tetragonal OPd
functional: PET-OMAD-S (machine-learned potential)
elastic constant C44: 28.84 GPa
Poisson's ratio (Hill average): 0.404
longitudinal speed of sound in a polycrystal: 5.066 km/s
transverse speed of sound in a polycrystal: 2.029 km/s
elastic Debye temperature: 296.3 K